Relaxed structures from a DFT study of the reaction Al-O-H* + SiH(NMe2)3 → Al-O-SiH(NMe2)2* + HNMe2 (next cycle's ligand exchange; following O-H* + AlMe3 → O-AlMe2* + CH4 and then O-AlMe2* + H2O → O-AlMe(OH)* + CH4 and then O-AlMe(OH)* + H2O → O-Al(OH)2* + CH4; the grafted Al is bonded to one O and one OH of the surface) on α-cristobalite SiO2(101) with 4.9 single silanols per nm²

They can include metastable forms, forms that only their symmetry keeps from distorting, and reference structures, such as a clean host or a free molecule. Many lattices were held, and may come from another functional. Learned potentials proposed many of the starting structures, and made any amorphous part.

A slab (1 Al, 6 C, 36 H, 3 N, 66 O and 33 Si atoms), relaxed in r2SCAN+rVV10 with the first 40 atoms held:
145
Lattice="12.8567 0 0 -2.0524 12.6918 0 0 0 27.5" pbc="T T F"
H 7.08 2.814 6
H 3.353 5.987 6
H -0.375 9.16 6
H 8.755 12.333 6
H 1.73 0.184 6.474
H 10.859 3.357 6.474
H 7.132 6.53 6.474
H 3.405 9.703 6.474
O 5.86 1.102 7.332
O 2.133 4.275 7.332
O 11.262 7.448 7.332
O 7.535 10.621 7.332
Si 6.589 2.542 7.355
Si 2.862 5.715 7.355
Si -0.866 8.888 7.355
Si 8.264 12.061 7.355
Si 2.254 0.294 7.843
O 9.266 0.518 7.774
Si 11.383 3.467 7.843
O 5.539 3.691 7.774
Si 7.656 6.64 7.843
O 1.812 6.864 7.774
Si 3.929 9.813 7.843
O 10.942 10.037 7.774
O 0 2.816 7.898
O 9.129 5.989 7.898
O 5.402 9.162 7.898
O 1.675 12.335 7.898
Si 5.232 0.017 8.345
O 2.383 1.84 8.29
Si 1.505 3.19 8.345
O 11.512 5.013 8.29
Si 10.634 6.363 8.345
O 7.785 8.186 8.29
Si 6.907 9.536 8.345
O 4.058 11.358 8.29
O 7.806 2.577 8.414
O 4.078 5.75 8.414
O 0.351 8.923 8.414
O 9.48 12.096 8.414
Si 1.645 8.063 8.844
Si 9.106 1.719 8.859
O 10.409 2.674 8.868
Si 5.377 4.896 8.858
O 6.683 5.847 8.865
O 2.953 9.015 8.868
Si 10.784 11.238 8.856
O -0.775 12.198 8.864
O 5.225 0.664 9.824
O 1.54 3.831 9.822
O 10.654 6.997 9.828
O 6.96 10.164 9.831
O 1.383 7.448 10.31
O 8.92 1.159 10.372
O 5.185 4.366 10.374
O 10.618 10.664 10.357
O 0.069 2.157 11.214
O 9.196 5.328 11.24
O 5.465 8.507 11.218
Si 4.546 0.427 11.268
Si 0.855 3.575 11.253
Si 9.984 6.748 11.268
Si 6.295 9.892 11.27
O 1.725 11.698 11.263
O 3.57 1.651 11.639
O -0.185 4.771 11.567
O 8.968 7.954 11.61
O 5.274 11.115 11.582
Si 1.903 7.661 11.823
Si 9.392 1.364 11.912
Si 5.628 4.582 11.919
Si 11.091 10.875 11.897
O 3.373 7.015 11.974
O 10.867 0.78 12.18
O 7.1 3.968 12.172
O 2.05 9.223 12.175
O -0.304 10.262 12.175
O 9.454 2.923 12.322
O -1.667 12.446 12.267
O 5.759 0.44 12.356
Si 12.428 1.137 12.38
O 1.988 3.603 12.402
Si 8.65 4.323 12.395
O 5.737 6.138 12.355
O 11.138 6.747 12.403
Si 4.868 7.507 12.352
O 7.427 9.904 12.422
Si 1.261 10.622 12.407
Si -0.392 5.881 12.729
Si 5.016 12.266 12.666
Si 3.321 2.767 12.803
O 0.87 6.889 12.808
Si 8.778 9.07 12.778
O 10.012 10.112 12.827
O 8.347 0.532 12.854
O 4.583 3.785 12.859
O 4.957 8.334 13.743
O -0.169 1.852 13.827
O 8.876 5.038 13.849
O 1.635 11.202 13.838
O -0.689 5.131 14.15
O 4.584 11.458 14.082
H 0.746 1.801 14.153
O 2.981 2.101 14.227
H -0.433 4.2 14.2
H 9.791 5.045 14.169
H 8.606 7.387 14.218
O 8.626 8.352 14.222
H 4.929 10.546 14.178
H 4.855 7.817 14.608
H 3.653 1.519 14.685
H 2.705 6.168 14.771
Al 2.868 11.55 14.99
H 5.33 5.101 15.097
H 6.652 6.282 15.121
H 0.99 7.924 15.066
O 4.765 0.54 15.393
C 5.821 5.868 15.702
H 1.415 4.357 15.916
N 4.873 6.932 16.049
Si 3.198 6.45 16.136
C 0.955 8.044 16.15
H 5.191 0.901 16.171
O 3.213 10.455 16.237
H 2.926 9.524 16.289
H 6.382 8.349 16.391
H 0.638 9.07 16.37
H 0.191 7.359 16.548
H 6.24 5.383 16.594
N 2.278 7.8 16.732
H 2.267 3.065 16.768
C 1.939 4.109 16.843
C 5.49 7.956 16.895
N 3.075 4.995 17.025
H 4.802 8.786 17.059
H 1.22 4.186 17.673
H 5.811 7.549 17.865
H 4.27 3.696 18.175
C 3.844 4.709 18.215
C 2.256 7.964 18.186
H 4.671 5.416 18.318
H 2.006 8.999 18.443
H 3.237 7.743 18.616
H 1.519 7.3 18.661
H 3.232 4.773 19.129

A slab (1 Al, 17 H, 66 O and 32 Si atoms), relaxed in r2SCAN+rVV10 with the first 40 atoms held:
116
Lattice="12.8567 0 0 -2.0524 12.6918 0 0 0 27.5" pbc="T T F"
H 7.08 2.814 6
H 3.353 5.987 6
H -0.375 9.16 6
H 8.755 12.333 6
H 1.73 0.184 6.474
H 10.859 3.357 6.474
H 7.132 6.53 6.474
H 3.405 9.703 6.474
O 5.86 1.102 7.332
O 2.133 4.275 7.332
O 11.262 7.448 7.332
O 7.535 10.621 7.332
Si 6.589 2.542 7.355
Si 2.862 5.715 7.355
Si -0.866 8.888 7.355
Si 8.264 12.061 7.355
Si 2.254 0.294 7.843
O 9.266 0.518 7.774
Si 11.383 3.467 7.843
O 5.539 3.691 7.774
Si 7.656 6.64 7.843
O 1.812 6.864 7.774
Si 3.929 9.813 7.843
O 10.942 10.037 7.774
O 0 2.816 7.898
O 9.129 5.989 7.898
O 5.402 9.162 7.898
O 1.675 12.335 7.898
Si 5.232 0.017 8.345
O 2.383 1.84 8.29
Si 1.505 3.19 8.345
O 11.512 5.013 8.29
Si 10.634 6.363 8.345
O 7.785 8.186 8.29
Si 6.907 9.536 8.345
O 4.058 11.358 8.29
O 7.806 2.577 8.414
O 4.078 5.75 8.414
O 0.351 8.923 8.414
O 9.48 12.096 8.414
Si 1.644 8.062 8.845
Si 9.107 1.72 8.855
O 10.409 2.674 8.868
Si 5.377 4.897 8.863
O 6.684 5.846 8.864
O 2.953 9.013 8.868
Si 10.782 11.238 8.852
O -0.775 12.197 8.864
O 5.243 0.674 9.82
O 1.541 3.822 9.829
O 10.647 7.003 9.825
O 6.961 10.151 9.835
O 1.392 7.442 10.313
O 10.597 10.657 10.345
O 8.92 1.149 10.362
O 5.182 4.394 10.389
Si 4.548 0.409 11.25
O 0.058 2.168 11.228
O 9.207 5.329 11.246
O 5.507 8.465 11.243
O 1.729 11.68 11.189
Si 0.866 3.572 11.269
Si 9.985 6.753 11.271
Si 6.309 9.871 11.276
O 3.568 1.621 11.638
O -0.148 4.787 11.594
O 8.966 7.957 11.619
O 5.274 11.086 11.578
Si 1.894 7.664 11.831
Si 9.4 1.359 11.898
Si 5.631 4.577 11.94
Si 11.089 10.872 11.876
O 3.362 7.016 12.017
O -0.304 10.245 12.115
O 10.87 0.762 12.163
O 7.11 3.972 12.16
O 2.064 9.23 12.156
O -1.652 12.442 12.236
O 9.461 2.916 12.302
Si 1.253 10.622 12.344
O 5.748 0.4 12.355
Si 12.429 1.125 12.378
O 2.003 3.568 12.418
Si 8.661 4.318 12.396
O 5.718 6.126 12.421
O 11.15 6.763 12.391
Si 4.859 7.497 12.375
O 7.433 9.9 12.433
Si 5.027 12.255 12.645
Si -0.39 5.899 12.748
O 8.348 0.527 12.833
Si 3.336 2.73 12.81
O 0.873 6.91 12.836
Si 8.794 9.073 12.791
O 10.022 10.12 12.824
O 4.598 3.745 12.86
O 4.942 8.386 13.743
O -0.178 1.803 13.84
O 1.614 11.248 13.758
O 8.876 5.011 13.855
O 4.622 11.457 14.079
H 0.726 1.733 14.184
O 3.01 2.05 14.234
H 9.788 5.057 14.176
O -0.728 5.17 14.165
O 8.684 8.386 14.246
H 5.037 10.58 14.2
H -0.373 4.283 14.302
H 8.441 7.454 14.289
H 4.265 8.364 14.433
H 3.642 1.446 14.695
Al 2.887 11.422 14.897
O 4.709 0.314 15.547
O 3.306 9.992 15.767
H 5.239 0.686 16.251
H 2.709 9.569 16.383

A slab (1 Al, 4 C, 29 H, 2 N, 66 O and 33 Si atoms), relaxed in r2SCAN+rVV10 with the first 40 atoms held:
135
Lattice="12.8567 0 0 -2.0524 12.6918 0 0 0 27.5" pbc="T T F"
H 7.08 2.814 6
H 3.353 5.987 6
H -0.375 9.16 6
H 8.755 12.333 6
H 1.73 0.184 6.474
H 10.859 3.357 6.474
H 7.132 6.53 6.474
H 3.405 9.703 6.474
O 5.86 1.102 7.332
O 2.133 4.275 7.332
O 11.262 7.448 7.332
O 7.535 10.621 7.332
Si 6.589 2.542 7.355
Si 2.862 5.715 7.355
Si -0.866 8.888 7.355
Si 8.264 12.061 7.355
Si 2.254 0.294 7.843
O 9.266 0.518 7.774
Si 11.383 3.467 7.843
O 5.539 3.691 7.774
Si 7.656 6.64 7.843
O 1.812 6.864 7.774
Si 3.929 9.813 7.843
O 10.942 10.037 7.774
O 0 2.816 7.898
O 9.129 5.989 7.898
O 5.402 9.162 7.898
O 1.675 12.335 7.898
Si 5.232 0.017 8.345
O 2.383 1.84 8.29
Si 1.505 3.19 8.345
O 11.512 5.013 8.29
Si 10.634 6.363 8.345
O 7.785 8.186 8.29
Si 6.907 9.536 8.345
O 4.058 11.358 8.29
O 7.806 2.577 8.414
O 4.078 5.75 8.414
O 0.351 8.923 8.414
O 9.48 12.096 8.414
Si 1.643 8.062 8.845
Si 9.104 1.717 8.861
O 10.409 2.67 8.868
Si 5.377 4.899 8.863
O 6.687 5.844 8.863
O 2.954 9.012 8.869
Si 10.781 11.238 8.853
O -0.775 12.195 8.864
O 5.241 0.676 9.819
O 1.544 3.813 9.832
O 10.654 6.991 9.831
O 6.989 10.161 9.826
O 1.369 7.45 10.311
O 10.59 10.661 10.349
O 8.908 1.153 10.373
O 5.178 4.409 10.393
O 0.065 2.138 11.222
O 5.532 8.445 11.182
O 1.732 11.669 11.17
Si 4.557 0.397 11.252
Si 0.868 3.546 11.267
O 9.254 5.284 11.259
Si 10.008 6.723 11.279
Si 6.325 9.85 11.255
O 5.273 11.051 11.548
O -0.157 4.753 11.591
O 8.973 7.91 11.633
O 3.582 1.609 11.656
Si 1.906 7.656 11.818
Si 9.372 1.327 11.92
Si 5.624 4.602 11.942
O 3.381 7.018 11.941
Si 11.081 10.859 11.882
O -0.305 10.244 12.109
O 10.855 0.754 12.166
O 7.103 3.997 12.158
O 2.051 9.219 12.171
Si 4.862 7.529 12.35
Si 1.252 10.621 12.331
O -1.674 12.424 12.269
O 5.76 0.367 12.351
Si 12.415 1.114 12.379
O 9.414 2.876 12.363
O 2.001 3.55 12.419
Si 8.658 4.304 12.412
O 5.709 6.144 12.446
O 11.178 6.747 12.398
O 7.444 9.874 12.417
Si 5.014 12.184 12.649
Si -0.366 5.871 12.743
O 8.34 0.455 12.847
Si 3.344 2.729 12.816
O 0.908 6.867 12.826
Si 8.793 9.04 12.79
O 10.029 10.08 12.827
O 4.594 3.76 12.859
O 4.869 8.456 13.679
O 1.612 11.273 13.737
O -0.197 1.819 13.832
O 8.869 5.025 13.862
H 4.821 10.337 13.969
O 4.571 11.3 14.026
H 0.705 1.747 14.181
H -0.398 4.215 14.247
O -0.678 5.137 14.166
H 9.778 5.055 14.191
O 8.662 8.348 14.246
O 3.032 2.069 14.252
H 8.482 7.4 14.26
H 4.382 8.116 14.561
H 3.691 1.477 14.696
H 4.108 5.75 14.787
H -0.371 8.224 14.868
Al 2.87 11.454 14.893
H 2.426 6.294 14.968
H 0.444 9.764 15.172
O 4.826 0.397 15.44
C 3.388 6.211 15.475
C 0.064 8.861 15.65
H 5.902 7 15.923
N 3.865 7.543 15.871
O 3.013 10.146 15.981
H 5.269 0.724 16.222
H 3.28 5.537 16.335
H -0.749 9.149 16.331
H 0.264 6.239 16.409
N 1.121 8.173 16.364
C 5.152 7.454 16.579
Si 2.718 8.697 16.604
H 5.503 8.452 16.852
C 0.651 7.007 17.091
H 5.072 6.85 17.492
H 1.459 6.562 17.68
H -0.154 7.278 17.79
H 3.065 8.689 18.05

A slab (1 Al, 4 C, 29 H, 2 N, 66 O and 33 Si atoms), relaxed in r2SCAN+rVV10 with the first 40 atoms held:
135
Lattice="12.8567 0 0 -2.0524 12.6918 0 0 0 27.5" pbc="T T F"
H 7.08 2.814 6
H 3.353 5.987 6
H -0.375 9.16 6
H 8.755 12.333 6
H 1.73 0.184 6.474
H 10.859 3.357 6.474
H 7.132 6.53 6.474
H 3.405 9.703 6.474
O 5.86 1.102 7.332
O 2.133 4.275 7.332
O 11.262 7.448 7.332
O 7.535 10.621 7.332
Si 6.589 2.542 7.355
Si 2.862 5.715 7.355
Si -0.866 8.888 7.355
Si 8.264 12.061 7.355
Si 2.254 0.294 7.843
O 9.266 0.518 7.774
Si 11.383 3.467 7.843
O 5.539 3.691 7.774
Si 7.656 6.64 7.843
O 1.812 6.864 7.774
Si 3.929 9.813 7.843
O 10.942 10.037 7.774
O 0 2.816 7.898
O 9.129 5.989 7.898
O 5.402 9.162 7.898
O 1.675 12.335 7.898
Si 5.232 0.017 8.345
O 2.383 1.84 8.29
Si 1.505 3.19 8.345
O 11.512 5.013 8.29
Si 10.634 6.363 8.345
O 7.785 8.186 8.29
Si 6.907 9.536 8.345
O 4.058 11.358 8.29
O 7.806 2.577 8.414
O 4.078 5.75 8.414
O 0.351 8.923 8.414
O 9.48 12.096 8.414
Si 1.643 8.062 8.844
Si 9.105 1.717 8.86
O 10.409 2.671 8.869
Si 5.378 4.899 8.863
O 6.687 5.844 8.864
O 2.953 9.012 8.869
Si 10.781 11.238 8.854
O -0.775 12.196 8.865
O 5.24 0.674 9.82
O 1.543 3.811 9.833
O 10.653 6.989 9.831
O 6.991 10.164 9.825
O 1.369 7.45 10.31
O 8.906 1.153 10.372
O 5.18 4.411 10.394
O 10.595 10.662 10.35
O 0.056 2.143 11.224
O 5.529 8.449 11.177
O 1.722 11.676 11.179
Si 4.553 0.4 11.253
Si 0.864 3.549 11.267
O 9.246 5.29 11.264
Si 10.004 6.726 11.28
Si 6.322 9.855 11.251
O 5.269 11.056 11.539
O -0.159 4.758 11.591
O 8.973 7.917 11.631
O 3.584 1.618 11.655
Si 1.904 7.659 11.818
Si 9.367 1.328 11.919
Si 5.621 4.609 11.946
O 3.378 7.022 11.945
Si 11.078 10.862 11.886
O -0.309 10.249 12.126
O 10.85 0.756 12.17
O 7.097 4.001 12.171
O 2.048 9.223 12.17
Si 4.859 7.537 12.348
Si 1.249 10.624 12.341
O -1.678 12.429 12.27
O 5.755 0.366 12.353
Si 12.408 1.117 12.381
O 9.408 2.878 12.359
O 1.993 3.549 12.423
Si 8.653 4.307 12.416
O 5.707 6.152 12.447
O 11.173 6.749 12.4
O 7.438 9.88 12.415
Si 5.011 12.183 12.646
Si -0.368 5.876 12.743
O 8.335 0.457 12.845
Si 3.341 2.735 12.816
O 0.905 6.874 12.828
Si 8.787 9.046 12.789
O 10.022 10.087 12.829
O 4.585 3.772 12.861
O 4.864 8.469 13.674
O 1.616 11.267 13.749
O -0.203 1.82 13.835
O 8.871 5.021 13.868
H 4.816 10.325 13.953
O 4.574 11.292 14.019
H 0.699 1.747 14.181
H -0.394 4.222 14.249
O -0.677 5.143 14.168
H 9.783 5.053 14.191
O 8.648 8.352 14.242
O 3.035 2.071 14.252
H 8.475 7.403 14.255
H 4.384 8.124 14.565
H 3.697 1.481 14.692
H 4.113 5.755 14.792
H -0.349 8.201 14.908
Al 2.882 11.455 14.897
H 2.434 6.308 14.977
H 0.472 9.745 15.172
O 4.842 0.401 15.435
C 3.398 6.223 15.48
C 0.089 8.857 15.673
H 5.917 6.999 15.903
N 3.883 7.557 15.866
O 3.025 10.156 15.995
H 5.304 0.736 16.204
H 3.291 5.557 16.346
H -0.724 9.165 16.346
N 1.142 8.183 16.407
H 0.306 6.24 16.47
C 5.177 7.464 16.562
Si 2.743 8.706 16.62
H 5.537 8.463 16.821
C 0.671 7.025 17.145
H 5.103 6.87 17.482
H 1.474 6.6 17.757
H -0.151 7.299 17.822
H 3.109 8.689 18.061

A slab (1 Al, 4 C, 29 H, 2 N, 66 O and 33 Si atoms), relaxed in r2SCAN+rVV10 with the first 40 atoms held:
135
Lattice="12.8567 0 0 -2.0524 12.6918 0 0 0 27.5" pbc="T T F"
H 7.08 2.814 6
H 3.353 5.987 6
H -0.375 9.16 6
H 8.755 12.333 6
H 1.73 0.184 6.474
H 10.859 3.357 6.474
H 7.132 6.53 6.474
H 3.405 9.703 6.474
O 5.86 1.102 7.332
O 2.133 4.275 7.332
O 11.262 7.448 7.332
O 7.535 10.621 7.332
Si 6.589 2.542 7.355
Si 2.862 5.715 7.355
Si -0.866 8.888 7.355
Si 8.264 12.061 7.355
Si 2.254 0.294 7.843
O 9.266 0.518 7.774
Si 11.383 3.467 7.843
O 5.539 3.691 7.774
Si 7.656 6.64 7.843
O 1.812 6.864 7.774
Si 3.929 9.813 7.843
O 10.942 10.037 7.774
O 0 2.816 7.898
O 9.129 5.989 7.898
O 5.402 9.162 7.898
O 1.675 12.335 7.898
Si 5.232 0.017 8.345
O 2.383 1.84 8.29
Si 1.505 3.19 8.345
O 11.512 5.013 8.29
Si 10.634 6.363 8.345
O 7.785 8.186 8.29
Si 6.907 9.536 8.345
O 4.058 11.358 8.29
O 7.806 2.577 8.414
O 4.078 5.75 8.414
O 0.351 8.923 8.414
O 9.48 12.096 8.414
Si 1.646 8.063 8.844
Si 9.105 1.718 8.861
O 10.408 2.671 8.868
Si 5.378 4.9 8.865
O 6.687 5.844 8.863
O 2.952 9.017 8.867
Si 10.781 11.237 8.854
O -0.776 12.197 8.864
O 5.223 0.667 9.822
O 1.533 3.815 9.833
O 10.65 6.997 9.827
O 6.98 10.166 9.824
O 1.405 7.437 10.309
O 10.597 10.655 10.347
O 8.91 1.158 10.375
O 5.182 4.423 10.401
O 0.037 2.173 11.242
O 9.203 5.312 11.241
O 5.466 8.493 11.174
Si 6.289 9.883 11.244
Si 4.529 0.443 11.261
Si 0.845 3.579 11.268
Si 9.97 6.744 11.261
O 1.669 11.738 11.251
O 5.259 11.108 11.517
O 3.584 1.691 11.627
O -0.171 4.799 11.574
O 8.941 7.943 11.59
Si 1.899 7.693 11.825
Si 9.361 1.351 11.923
Si 11.062 10.868 11.887
Si 5.611 4.636 11.954
O 3.367 7.061 12.036
O 2.045 9.266 12.117
O 10.84 0.778 12.193
O 7.082 4.017 12.199
O -0.332 10.254 12.157
O -1.695 12.44 12.248
O 9.402 2.906 12.346
O 5.739 0.419 12.352
Si 12.402 1.131 12.392
O 1.972 3.593 12.428
Si 8.641 4.33 12.411
O 5.718 6.184 12.437
O 11.122 6.766 12.395
Si 4.867 7.565 12.374
O 7.406 9.898 12.411
Si 1.224 10.639 12.38
Si 4.991 12.228 12.631
Si -0.402 5.916 12.725
O 8.318 0.493 12.849
Si 3.325 2.78 12.812
O 0.849 6.94 12.805
Si 8.755 9.057 12.761
O 9.987 10.1 12.817
O 4.56 3.827 12.875
O 4.974 8.516 13.684
O 1.595 11.197 13.821
O -0.191 1.809 13.852
O 8.892 5.058 13.853
H 4.797 10.357 13.904
O 4.549 11.32 13.988
H 0.718 1.744 14.184
O 3.019 2.081 14.23
H 9.808 5.06 14.167
O -0.712 5.186 14.151
H 8.571 7.358 14.188
O 8.602 8.324 14.199
H -0.354 4.299 14.28
H 2.162 6.064 14.584
H 3.683 1.49 14.669
H 5.023 8.26 14.694
Al 2.878 11.451 14.932
H 3.845 6.329 15.018
O 4.816 0.416 15.417
C 2.832 6.286 15.42
H 0.41 7.501 15.527
H 7.044 9.115 15.952
H 5.749 10.325 16.005
H 2.782 5.436 16.12
N 2.455 7.536 16.05
O 3.173 10.23 16.086
H 5.248 0.761 16.199
H 6.491 6.717 16.339
N 5.118 8.322 16.284
C 1.046 7.576 16.416
C 6.112 9.398 16.448
Si 3.454 8.764 16.683
H 4.871 6.318 16.939
C 5.634 7.095 16.908
H 0.806 8.519 16.917
H 0.777 6.753 17.095
H 6.323 9.587 17.51
H 5.967 7.288 17.936
H 3.296 8.866 18.158

A slab (1 Al, 4 C, 29 H, 2 N, 66 O and 33 Si atoms), relaxed in r2SCAN+rVV10 with the first 40 atoms held:
135
Lattice="12.8567 0 0 -2.0524 12.6918 0 0 0 27.5" pbc="T T F"
H 7.08 2.814 6
H 3.353 5.987 6
H -0.375 9.16 6
H 8.755 12.333 6
H 1.73 0.184 6.474
H 10.859 3.357 6.474
H 7.132 6.53 6.474
H 3.405 9.703 6.474
O 5.86 1.102 7.332
O 2.133 4.275 7.332
O 11.262 7.448 7.332
O 7.535 10.621 7.332
Si 6.589 2.542 7.355
Si 2.862 5.715 7.355
Si -0.866 8.888 7.355
Si 8.264 12.061 7.355
Si 2.254 0.294 7.843
O 9.266 0.518 7.774
Si 11.383 3.467 7.843
O 5.539 3.691 7.774
Si 7.656 6.64 7.843
O 1.812 6.864 7.774
Si 3.929 9.813 7.843
O 10.942 10.037 7.774
O 0 2.816 7.898
O 9.129 5.989 7.898
O 5.402 9.162 7.898
O 1.675 12.335 7.898
Si 5.232 0.017 8.345
O 2.383 1.84 8.29
Si 1.505 3.19 8.345
O 11.512 5.013 8.29
Si 10.634 6.363 8.345
O 7.785 8.186 8.29
Si 6.907 9.536 8.345
O 4.058 11.358 8.29
O 7.806 2.577 8.414
O 4.078 5.75 8.414
O 0.351 8.923 8.414
O 9.48 12.096 8.414
Si 1.644 8.063 8.842
Si 9.106 1.718 8.86
O 10.409 2.672 8.868
Si 5.378 4.899 8.864
O 6.686 5.845 8.864
O 2.952 9.015 8.868
Si 10.783 11.238 8.855
O -0.775 12.198 8.864
O 5.227 0.661 9.825
O 1.535 3.822 9.828
O 10.649 6.996 9.828
O 6.982 10.166 9.825
O 1.383 7.438 10.304
O 8.913 1.155 10.372
O 5.182 4.409 10.395
O 10.613 10.657 10.351
O 0.049 2.167 11.23
O 5.483 8.483 11.177
Si 6.299 9.877 11.25
Si 4.542 0.429 11.267
Si 0.85 3.577 11.263
O 9.208 5.317 11.251
Si 9.98 6.746 11.269
O 1.695 11.716 11.26
O 5.265 11.097 11.534
O 3.587 1.669 11.638
O -0.175 4.786 11.581
O 8.956 7.948 11.604
Si 1.895 7.669 11.817
Si 9.375 1.351 11.917
Si 5.618 4.622 11.946
Si 11.077 10.874 11.892
O 3.366 7.029 11.988
O 2.044 9.236 12.139
O 10.853 0.776 12.183
O 7.089 4.004 12.187
O -0.319 10.258 12.176
O 9.417 2.906 12.337
O -1.676 12.446 12.251
O 5.752 0.411 12.358
Si 12.414 1.133 12.385
O 1.982 3.591 12.416
Si 8.646 4.325 12.41
O 5.717 6.171 12.421
O 11.138 6.764 12.398
Si 4.856 7.548 12.354
O 7.411 9.89 12.421
Si 1.244 10.624 12.393
Si 5.009 12.228 12.64
Si -0.396 5.9 12.736
O 8.336 0.495 12.848
Si 3.328 2.773 12.809
O 0.869 6.907 12.815
Si 8.77 9.064 12.773
O 9.995 10.116 12.82
O 4.57 3.811 12.872
O 4.912 8.467 13.686
O -0.184 1.82 13.842
O 1.632 11.18 13.832
O 8.878 5.038 13.86
H 4.839 10.385 13.956
O 4.582 11.343 14.018
H 0.726 1.76 14.173
O 3.008 2.089 14.232
H 9.795 5.07 14.173
O -0.71 5.17 14.16
H 8.496 7.401 14.23
O 8.646 8.354 14.222
H -0.376 4.271 14.275
H 4.54 8.15 14.629
H 3.678 1.504 14.673
H 2.722 6.529 14.751
Al 2.902 11.496 14.942
H 2.058 8.134 15.113
O 4.827 0.469 15.39
C 2.618 7.293 15.528
H 4.862 5.879 15.61
H 6.358 9.137 15.555
N 3.951 7.743 15.966
O 3.165 10.305 16.132
H 5.271 0.834 16.156
H 6.902 10.646 16.312
C 4.755 6.603 16.427
H 2.039 6.858 16.354
C 6.616 9.601 16.509
H 5.746 6.943 16.728
H 7.507 9.084 16.888
Si 3.918 9.182 17.001
H 4.286 6.089 17.276
N 5.522 9.505 17.461
H 3.16 8.915 18.245
H 6.14 11.104 18.711
C 5.858 10.041 18.766
H 6.706 9.497 19.202
H 5.01 9.95 19.449

A slab (1 Al, 4 C, 29 H, 2 N, 66 O and 33 Si atoms), relaxed in r2SCAN+rVV10 with the first 40 atoms held:
135
Lattice="12.8567 0 0 -2.0524 12.6918 0 0 0 27.5" pbc="T T F"
H 7.08 2.814 6
H 3.353 5.987 6
H -0.375 9.16 6
H 8.755 12.333 6
H 1.73 0.184 6.474
H 10.859 3.357 6.474
H 7.132 6.53 6.474
H 3.405 9.703 6.474
O 5.86 1.102 7.332
O 2.133 4.275 7.332
O 11.262 7.448 7.332
O 7.535 10.621 7.332
Si 6.589 2.542 7.355
Si 2.862 5.715 7.355
Si -0.866 8.888 7.355
Si 8.264 12.061 7.355
Si 2.254 0.294 7.843
O 9.266 0.518 7.774
Si 11.383 3.467 7.843
O 5.539 3.691 7.774
Si 7.656 6.64 7.843
O 1.812 6.864 7.774
Si 3.929 9.813 7.843
O 10.942 10.037 7.774
O 0 2.816 7.898
O 9.129 5.989 7.898
O 5.402 9.162 7.898
O 1.675 12.335 7.898
Si 5.232 0.017 8.345
O 2.383 1.84 8.29
Si 1.505 3.19 8.345
O 11.512 5.013 8.29
Si 10.634 6.363 8.345
O 7.785 8.186 8.29
Si 6.907 9.536 8.345
O 4.058 11.358 8.29
O 7.806 2.577 8.414
O 4.078 5.75 8.414
O 0.351 8.923 8.414
O 9.48 12.096 8.414
Si 1.645 8.062 8.847
Si 9.107 1.721 8.851
O 10.409 2.675 8.867
Si 5.377 4.895 8.86
O 6.683 5.847 8.865
O 2.953 9.015 8.869
Si 10.783 11.238 8.852
O -0.774 12.197 8.864
O 5.25 0.682 9.815
O 1.547 3.828 9.826
O 10.642 7.001 9.828
O 6.936 10.139 9.843
O 1.399 7.448 10.318
O 10.603 10.66 10.347
O 8.928 1.145 10.356
O 5.179 4.363 10.374
Si 4.557 0.4 11.241
O 0.075 2.163 11.216
O 1.765 11.658 11.168
Si 0.873 3.573 11.264
O 9.201 5.34 11.258
Si 9.989 6.758 11.281
O 5.495 8.465 11.295
Si 6.3 9.865 11.297
O 3.552 1.592 11.634
O -0.147 4.779 11.596
O 8.979 7.967 11.639
O 5.272 11.086 11.616
Si 1.91 7.653 11.836
Si 9.427 1.366 11.883
Si 5.645 4.541 11.919
Si -1.745 10.874 11.872
O 3.373 6.998 12.016
O 10.891 0.755 12.147
O 7.121 3.922 12.126
O -0.28 10.246 12.101
O 2.086 9.218 12.177
O -1.625 12.444 12.235
O 5.757 0.418 12.349
O 9.498 2.923 12.279
Si 1.278 10.615 12.333
Si 12.448 1.122 12.367
O 2.012 3.567 12.411
Si 8.662 4.306 12.39
O 5.744 6.089 12.386
O 11.159 6.756 12.396
Si 4.871 7.452 12.411
O 7.446 9.913 12.433
Si 5.044 12.289 12.648
O 8.373 0.547 12.825
Si 3.337 2.716 12.793
O 4.611 3.711 12.844
Si -0.381 5.892 12.753
O 0.883 6.902 12.836
Si 8.809 9.096 12.798
O 10.05 10.127 12.83
O 1.639 11.275 13.734
O -0.168 1.807 13.828
O 8.829 4.97 13.863
O 4.997 8.179 13.854
O 4.637 11.583 14.123
H 0.737 1.743 14.17
O 2.996 2.037 14.22
H 9.731 5.099 14.186
O -0.699 5.159 14.171
H -0.391 4.25 14.274
O 8.717 8.446 14.273
H 8.166 7.665 14.387
H 4.26 8.547 14.373
H 5.182 10.842 14.438
H 6.299 1.842 14.626
H 3.595 1.4 14.659
Al 2.888 11.415 14.902
H 6.621 3.538 14.999
C 6.71 2.513 15.382
H 7.785 2.3 15.493
O 3.388 9.908 15.594
O 4.698 0.218 15.705
H 2.959 9.472 16.33
N 5.988 2.378 16.63
H 3.525 3.377 16.823
Si 5.04 1.034 17.085
H 1.976 2.57 17.133
H 6.228 4.379 17.249
C 2.959 2.811 17.566
C 6.396 3.358 17.619
N 3.689 1.617 17.946
H 7.464 3.269 17.867
H 5.684 0.06 18.01
H 2.788 3.455 18.44
H 5.819 3.232 18.539
H 2.028 0.446 18.558
C 2.996 0.814 18.932
H 1.549 12.642 19.215
H 2.797 1.399 19.841
